We ran PBE+D3(BJ) on a two-dimensional crystal of HfSTe (two monolayers in the same orientation, sulfur above hafnium) and found that its binding energy of the two layers is 0.428 J/m².
We ran PBEsol on TaNbTiCN2 (P1, no. 1) (2/2 superlattice) and found that its volume is 11.1 Å³/atom.
When TiMo2RuCN (Imm2, no. 44) (1/1 superlattice) is calculated with r²SCAN, the mean distance from C to its 6 nearest neighbours is 2.114 Å.
When TaGa3 (I4/mmm) is calculated with PBE, the computed band gap is 0.00 eV.
We ran HSE06 on TiCl4 (P2/c) and found that its computed band gap is 3.62 eV.
We ran PET-MAD-S 1.6 (machine-learned potential) on NbMoAs2 (P21/m, no. 11) and found that its volume is 17.2 Å³/atom.
We ran PBEsol on Cu3TeSe (Pm, no. 6) (2/2 superlattice) and found that its density is 7.527 g/cm³, its mean distance to the nearest neighbour is 2.494 Å, its lattice constant a is 5.802 Å, its lattice constant b is 3.892 Å, its lattice constant c is 7.762 Å and its β of the conventional cell is 90.41 °.
We ran PBEsol on SrCaH4 (P4/mmm, no. 123) (1/1 superlattice) and found that its computed band gap is 0.00 eV.